{"formula": "Mn3PdN antiperovskite", "xc": "r2SCAN meta-GGA", "transport spin polarisation Pt [%]": 0.0, "smallest principal value of the plasma frequency tensor [eV]": 3.06, "maximum plasma frequency over all directions [eV]": 3.06, "ρλ product [10⁻¹⁶ Ω m²]": 18.9, "resistivity–mean free path product along the most favorable axis [10⁻¹⁶ Ω m²]": 18.9, "worst-axis ρλ product [10⁻¹⁶ Ω m²]": 18.9}